Within DFT-r2SCAN, ordered Zn0.75Cd0.25S0.25Se0.5Te0.25 (P1, no. 1) (uniaxially strained by +0.8% along [001]) is found to have an atomic volume of 24.7 Å³/atom. Within GW (G0W0 from HSE06), AgCd2InS4 (I-42m, no. 121) (at 6 gigapascals) is found to have a calculated VBM–CBM gap of 2.11 eV. PbSi4C5 (I-4, no. 82) was studied in DFT-PBEsol, where its Debye temperature derived from elastic moduli equals 765.7 K. PtNiSi4 (R-3m) was studied in DFT-r2SCAN, where its c33 equals 238.3 GPa, its c44 equals 36.28 GPa, its νH equals 0.428, its vL (polycrystal) equals 5.287 km/s, its isotropic aggregate VS equals 1.870 km/s and its Debye temperature derived from elastic moduli equals 259.0 K. Within DFT (LDA), TaPd (P4/nmm, no. 129) ((001) plane strained biaxially by -3%) (remark: doubtful) is found to have an avg. Fermi velocity vF of 4.331 10⁵ m/s. HgPdAu6 (I4/mmm) was studied in PET-MAD-S 1.6 (machine-learned potential), where its lowest zone-centre optic mode frequency (negative when imaginary) equals 48.36 cm^-1. Within DFT-r2SCAN, W2Nb3C5 (P-6m2) is found to have an atomic volume of 11.1 Å³/atom. ordered In0.25Ga0.5Al0.25As0.25Sb0.75 (Cm, no. 8) was studied in PBEsol+D3(BJ) (remark: doubtful: it includes the strain energy of another functional's geometry), where its enthalpy of mixing ΔH_mix from the Cm end members Ga3AlAsSb3 and In3AlAsSb3 equals -10.62 meV per atom.